First-principles data

InGa3PSb3 (space group Amm2), keeping the InGa3PAs3 lattice by r²SCAN → mean nearest-neighbour (NN) spacing 2.428 Å, average Sb-site bond length (4 nearest neighbors) 2.545 Å
Ag2P2O7 (space group C2/m), [001]–[010] shear strain: +3.38% by r²SCAN → mean nearest-neighbour (NN) spacing 1.635 Å, minimum first-shell coordination distance d_min of O 1.508 Å, longest O–neighbour distance in the first coordination sphere 1.583 Å